Computed values

formula; symmetry; system; functional; result
tetragonal La2Ir4GaGe3; P-4m2, no. 115; -; DFT-r2SCAN; cell volume per atom 18.7 A^3/atom
monoclinic Al3Ga3S6TeSe2; Cm, no. 8; biaxial ε∥ = +3%, (001) plane; DFT-HSE06; CBM effective mass 0.28 m0